LDA predicts that a neutral H vacancy in K2LiAlH6 [Fm-3m] (40-atom cell, from the pure elements) (remark: doubtful: it includes the strain energy of another functional's geometry) has an E_f of 1.60 eV. HSE gives a neutral Ir vacancy (V_Ir) (13-fold site) in tetragonal iridium germanide (Ir3Ge) [No. 140] (32-atom cell, Ir-rich) (remark: doubtful: it includes the strain energy of another functional's geometry) an E_f of 1.81 eV. PET-MAD-S 1.6 (machine-learned potential) gives a neutral Mg vacancy (V_Mg) (site 2 of 3) in monoclinic Mg-Ag-Zn compound Mg5Ag5Zn2 [No. 12] (36-atom cell, from the pure elements) an E_f of 0.99 eV. HSE gives a neutral N vacancy (V_N) (site 5 of 5) in rhombohedral Al3B2N5 [No. 160] (40-atom cell, from the pure elements) (remark: doubtful: it includes the strain energy of another functional's geometry) an E_f of 5.46 eV. r2SCAN+SOC gives a neutral C vacancy in Ta4SnC2As [P-6m2] (32-atom cell, from the pure elements) an E_f of 1.75 eV. MACE-MPA-0 (machine-learned potential) gives a neutral Ir vacancy (V_Ir) in orthorhombic Y-Ir-Pd compound Y3Ir2Pd [No. 65] (24-atom cell, from the pure elements) an E_f of 1.29 eV. HSE predicts that a neutral Hf-on-Zr antisite (Hf_Zr) (site 2 of 3) in rhombohedral hafnium zirconium tungsten carbide (HfZr3WC5) [No. 160] (30-atom cell, from the pure elements) (remark: doubtful: it includes the strain energy of another functional's geometry) has an E_f of -0.20 eV. r2SCAN+SOC gives a neutral Pd vacancy (next to 1 Al, 6 Pd and 7 Sc) in Sc2Pd3Al [P-3m1] (48-atom cell, from the pure elements) (remark: doubtful: it includes the strain energy of another functional's geometry) an E_f of 1.99 eV. r2SCAN+rVV10 predicts that a neutral Li interstitial in Mn2CrGeS6 [R3] (30-atom cell, from the pure elements) (remark: doubtful: it includes the strain energy of another functional's geometry) has an E_f of -2.00 eV. GGA-PBEsol predicts that a neutral S-on-Se antisite (S_Se) in monoclinic PtSnS3Se [No. 12] (48-atom cell, from the pure elements) has an E_f of -0.06 eV. optB88-vdW predicts that a neutral W vacancy (V_W) (site 2 of 2) in orthorhombic tantalum tungsten sulfide (TaW3S8) [No. 44] (24-atom cell, from the pure elements) (remark: doubtful: it includes the strain energy of another functional's geometry) has an E_f of 4.82 eV. r²SCAN predicts that a neutral Pd vacancy (site 2 of 5) in TiPd14Sn [P4/mmm] (32-atom cell, from the pure elements) has an E_f of 1.22 eV.